Simulation summary

* (001)-oriented YAgZrS4 surface in Imma, Ag-terminated, with 2 S beneath, from the bulk band edges: HSE06 ionization potential 5.81 eV
* YMgZn in P-62m, neutral Mg vacancy, Mg-rich: r²SCAN (remark: ends as Zn on Mg's site beside a vacancy of Zn) defect formation energy 1.09 eV
* (110)-oriented Sc2FeRh5B2 surface in P4/mbm, terminated by half a layer of Fe, with ScRh2 beneath: r²SCAN surface energy 2.33 J/m²
* Er3CuSnS7 in P63, N replacing S, site 2b at 1/3 2/3 0.82: r²SCAN with HSE06 band edges (remark: further charges may be stable) emission width at 300 K (electron capture at charge 0) 0.35 eV
* (001)-oriented C9H4FeN2O4 surface in P21/c, terminated by H (out of CH2), with N (out of CN), C (out of CH), H (out of CH), C (out of CN), N, CH (out of CH2) and C beneath: r²SCAN+rVV10 moment within spheres of topmost atoms (Fe) 3.31 μB
* (12-2)-oriented Cu3Nb2O8 surface in P-1, CuO3-terminated, with CuNb2O2 beneath: r²SCAN outer atoms move out from slab middle (O) 0.01 Å, outer atoms move out from slab middle (Cu) -0.07 Å
* (11-20)-oriented SrAs2O6 surface in P-31m, terminated by 2 O, with O beneath: r²SCAN outer atoms move out from slab middle (O) 0.08 Å
* BiSc(BO3)2 in R-3, Sn replacing Bi, in the growth that favours it most: r²SCAN with HSE06 band edges formation energy with Fermi level at valence band top (charge +1) -1.27 eV, formation energy with Fermi level at valence band top (charge 0) 1.82 eV, formation energy with Fermi level at valence band top (charge -1) 4.20 eV